In6Ga2TeSe7 in Cm, sheet, 2 layers by PBEsol+D3(BJ) (remark: doubtful) -> electron affinity 4.23 eV
monoclinic FrGaS₂ in No. 15, (001) slab, d_slab = 5.4 Å by TASK -> electron affinity 0.69 eV
Cs5CuSb2 in R-3m, (11-20) surface, 12.7 Å film by hybrid DFT (HSE06) -> electron affinity 1.49 eV
tetragonal ordered PbS₀.₅Se₀.₅ in No. 129, (101) slab, d_slab = 12.3 Å by HSE03 -> electron affinity 3.68 eV
orthorhombic ordered InAs₀.₅Sb₀.₅ in No. 26, (110) slab, d_slab = 15.4 Å by DFT (r2SCAN) -> electron affinity 4.21 eV
trigonal MnPd₂O₆ in No. 162, freestanding sheet, 1-layer-thick film by PBEsol+SOC -> electron affinity 6.39 eV
PbTe (lead telluride), (11-20) slab, around 11 angstroms thick, outermost lead swapped out for mercury by hybrid DFT (HSE06) -> electron affinity 4.45 eV
orthorhombic LaCN₂F in No. 63, (100) slab, d_slab = 5.8 Å by hybrid DFT (HSE06) -> electron affinity 1.40 eV
tetragonal K₂UO₄ (potassium uranate) in No. 139, (001) slab, d_slab = 19.8 Å by r2SCAN+D3(BJ)-ATM -> electron affinity 1.99 eV
Ag2CdSiSeTe3 in Cm, (010) surface, 17.5 Å film by DFT (PBEsol) -> electron affinity 4.48 eV
monoclinic Zn₆S₅Se in No. 5, (100) slab, d_slab = 5.7 Å by DFT (r2SCAN) -> electron affinity 3.40 eV
trigonal Li₂BaCaP₂ in No. 164, (11-20) slab, d_slab = 4.4 Å by sX-LDA -> electron affinity 2.48 eV
monoclinic Sc₂Ge₂Se₅ in No. 8, (010) slab, d_slab = 8.2 Å by DFT (PBEsol) -> electron affinity 3.81 eV
trigonal Fr₂ThI₆ in No. 164, (10-10) slab, d_slab = 21.8 Å by hybrid DFT (HSE06) -> electron affinity 2.09 eV
NaMgSb in P4/nmm, (001) surface, 7.6 Å film by r2SCAN+D4 -> electron affinity 1.50 eV
orthorhombic Cd₂HgSSe₂ in No. 36, (100) slab, d_slab = 12.8 Å by r2SCAN+D3(BJ)-ATM -> electron affinity 4.51 eV
triclinic RbBi₂Br₇ in No. 2, (010) slab, d_slab = 9.1 Å by DFT (r2SCAN) -> electron affinity 3.84 eV
tetragonal CdGeN₂ (cadmium germanium nitride) in No. 122, (110) slab, d_slab = 3.5 Å by DFT (PBEsol) -> electron affinity 4.24 eV
Sr2Sc2O5 in C2/m, (010) surface, 8.2 Å film by HISS -> electron affinity 1.02 eV
orthorhombic TeSe in No. 19, (010) slab, d_slab = 6.6 Å by HSEsol (remark: doubtful: this k-mesh is coarse for a metal) -> electron affinity 4.06 eV
SiSbSe₃, neutral V(Se) center in a sheet, calculated in a cell of 30 atoms by DFT (r2SCAN) (remark: doubtful) -> electron affinity 4.46 eV
monoclinic CsRbSb₂S₄ in No. 5, (100) slab, d_slab = 19.7 Å by DFT (PBEsol) -> electron affinity 2.85 eV
monoclinic ScBiSe₃ in No. 11, (010) slab, d_slab = 7.9 Å by hybrid DFT (HSE06) -> electron affinity 3.96 eV
monoclinic Ga₂Al₃AsSb₄ in No. 8, (010) slab, d_slab = 8.6 Å by sX-LDA -> electron affinity 4.18 eV
monoclinic BiInSb₂Se₆ in No. 8, freestanding sheet, 1-layer-thick film by HSE06+D3 (remark: doubtful) -> electron affinity 4.55 eV
monoclinic BaCuSbSe₃ in No. 11, (010) slab, d_slab = 4.1 Å by DFT (PBEsol) -> electron affinity 2.96 eV
Cd5S3Te2 in R3m, (11-20) surface, 4.3 Å film by DFT (PBEsol) -> electron affinity 3.64 eV
monoclinic SnGeBi₄Te₈ in No. 10, freestanding sheet, 1-layer-thick film by hybrid DFT (HSE06) -> electron affinity 4.15 eV
K2Pd3Te4 in Fmmm, (001) surface, 20.2 Å film by hybrid DFT (HSE06) -> electron affinity 2.98 eV
Ga3Al2As5 in I-4m2, (100) surface, 8.0 Å film by DFT (LDA) -> electron affinity 4.17 eV
monoclinic TaOI₂ in No. 12, freestanding sheet, 1-layer-thick film by rVV10 -> electron affinity 4.19 eV
monoclinic Mg₂CdZnSe₄ in No. 8, (010) slab, d_slab = 10.4 Å by r2SCAN+D3(BJ) -> electron affinity 3.62 eV